First-principles data

r2SCAN run on CoMn8 (space group I4/mmm) (remark: not the ground state; doubtful) finished: volume = 10 Å³ per atom
r2SCAN run on Cd2MgS2Te (space group Imm2) (remark: without LO-TO splitting) finished: highest-frequency Γ mode without LO–TO splitting = 319 cm-1
r2SCAN run on KNa2P (space group Immm) finished: average high-frequency dielectric constant = 5.779, orientationally averaged refractive index in the long-wavelength limit = 2.404
PBEsol run on Pt2AgGa (space group P4/mmm) finished: electronic DOS in a window of about ±0.2 eV centered on the Fermi energy = 0.230 states/eV per atom, ⟨v_F⟩ = 10.53 10⁵ m/s, G_H = 58.29 GPa, isotropic Young's modulus in the Voigt–Reuss–Hill (VRH) scheme = 158.7 GPa, second-order elastic constant C11 = 290.7 GPa, second-order elastic constant C12 = 121.1 GPa
LDA run on VPd2Pt (space group P4/mmm) finished: softest optical mode frequency at q = 0 (negative if unstable) = 125.2 cm-1
GFN1-xTB (tight binding) run on 2H-WS2 (space group P63/mmc), +1.2% shear strain between [0001] and [11-20] (remark: doubtful: it relaxed to a cell whose proportions differ from the given one's by over 8%) finished: elastic strain energy = 0.099 meV atom⁻¹, shearing stress (τ) = 0.150 GPa
r2SCAN run on MnRhBi (space group F-43m) finished: unit-cell edge length a = 6.254 Å, calculated density = 9.960 g/cm^3, average nearest-neighbour interatomic distance = 2.708 Å, mean separation ⟨d⟩ between bismuth and its 4 closest neighbors = 2.708 Å
MACE-MPA-0 (machine-learned potential) run on Mg2GeTe4 (space group I-42m) finished: ΔE_f = -0.5 eV atom⁻¹